Computed values

formula; case; theory; remark; activation barrier for the back reaction starting from separately adsorbed products [eV]; change in apparent activation energy relative to the clean surface, both measured from the gas phase [eV]
the reaction CCHCHCHCHC* → CCHCHCHCC* + H* on Ir(111) precovered with 3.9 N per nm²; 1.03 nm² cell; r²SCAN+rVV10//rev-vdW-DF2; the same calculation in rev-vdW-DF2 missed its lab check on clean surfaces' barriers; 1.27; 1.15